{"formula": "GeSi2", "sg": "No. 74", "case": "-2% isotropic strain within the (001) plane", "xc": "HSEsol", "theoretical minimum direct band gap [eV]": 1.487}
{"formula": "KNa4CuO2Se", "sg": "No. 123", "case": "uniaxial [001] strain of +3%, laterally clamped", "xc": "r²SCAN", "theoretical minimum direct band gap [eV]": 1.900}